DFT results

CaTiO3(100) [Pnma]/Ga2AsP(112) [P-4m2] [zincblende (110)] stack, fit 3 / r2SCAN+rVV10 / ideal work of separation (W_sep): 1.29 J m-2 / shortest distance across the interface: 1.97 Å / interface dipole (ID): -1.35 eV
FeSe2(010) [Pnnm]/Zn2PN3(100) [Cmc21] stack / r2SCAN+rVV10 / ideal work of separation (W_sep): 0.541 J m-2 / shortest distance across the interface: 2.61 Å / interface dipole (ID): -0.0715 eV
Cu(111) [Fm-3m]/4H SiC(10-10) stack / r2SCAN+rVV10 (remark: this method failed a lab check: work of separation) / ideal work of separation (W_sep): 2.93 J m-2
W(100) [Im-3m]/Ni3Se2(10-11) [R32] stack / r2SCAN+rVV10 / ideal work of separation (W_sep): 3.51 J m-2 / shortest distance across the interface: 2.42 Å / interfacial contact potential: -0.168 eV